Within r2SCAN with a full core hole, an O atom (neighbours Ga at 1.83 Å (which has 4 O), In at 2.07 Å (5 O), In at 2.17 Å (6 O)) in amorphous multicomponent oxide with In, Ga and Zn cations in a mole ratio of 3:2:1 (defect-free, quenched sample 1, 1 eV broadening, energy scale calibrated to ZnO's measured peak) (remark: not checked against measurements; a learned potential made the glass) is found to have a peak cross-section of the O K-edge absorption (1st of 4 peaks) of 1.06 Mb, a peak cross-section of the O K-edge absorption (2nd of 4 peaks) of 0.72 Mb, a peak cross-section of the O K-edge absorption (3rd of 4 peaks) of 0.49 Mb and a peak cross-section of the O K-edge absorption (4th of 4 peaks) of 0.39 Mb.